## CuCl on θ-CuAl2(101), Al/Cu termination
r2SCAN+rVV10//rev-vdW-DF2 results
remark: the same calculation in rev-vdW-DF2 missed its lab check on binding energies
harmonic-oscillator adsorption free energy at 10 Pa, 200 °C: -2.82 eV
harmonic-oscillator adsorption free energy at 10 Pa, 300 °C: -2.58 eV
harmonic-oscillator adsorption free energy at 10 Pa, 400 °C: -2.35 eV

## CF4 adsorbed on Ir(100)
r2SCAN+rVV10//rev-vdW-DF2 results
remark: the same calculation in rev-vdW-DF2 missed its lab check on binding energies
harmonic-oscillator adsorption free energy at 10 Pa, 200 °C: 0.80 eV
harmonic-oscillator adsorption free energy at 10 Pa, 300 °C: 1.01 eV
harmonic-oscillator adsorption free energy at 10 Pa, 400 °C: 1.21 eV